Computed values

Task: estimate the r²SCAN shifted to the HSE06 gap result for Sr2PdF6 [Cmce].
Answer: refractive index at long wavelengths 1.54, electronic permittivity 2.38, refractive index at 589 nm 1.56, birefringence at long wavelengths 0.037, birefringence at 589 nm 0.040 and Abbe number 63

Q: What does r²SCAN+rVV10 give for Gd2GeAt2 [R-3m]?
A: The energy of formation is -1.24 eV per atom.

Task: estimate the r²SCAN+U result for Ba2CoB6O12 [R-3].
Answer: elastic constant (C15) 4.4 GPa

Task: estimate the r²SCAN result for SrIn2Ga [P4/nmm].
Answer: resistivity times mean free path along worst axis 45.2 ×10⁻¹⁶ Ω m²

Q: What does r²SCAN give for Ba4BiO6 [R-3c]?
A: The shear modulus is 33.9 GPa, the Young's modulus is 88.6 GPa, the Poisson ratio is 0.31, the density is 6.75 g/cm³, the hydrostatic bulk modulus is 76.0 GPa and the universal anisotropy index is 0.38.

Task: estimate the r²SCAN+rVV10 result for KGe3AsP2 [Pmc21].
Answer: electron density of states mass 0.50 m_e, effective density of conduction states at 300 K 8.7e+18 per cm³, distance to the next conduction band 0.67 eV, hole mass 0.79 m_e, hole density of states mass 1.4 m_e and effective density of valence states at 300 K 4.2e+19 per cm³

Q: What does r²SCAN+rVV10 give for BaSrCa2S4 [Imma]?
A: The elastic constant (C44) is 27.8 GPa, the elastic constant (C55) is 26.9 GPa and the elastic constant (C66) is 51.7 GPa.

Task: estimate the r²SCAN+rVV10 result for Cs2MnPo2 [Ibam].
Answer: net moment 0.00 μB per atom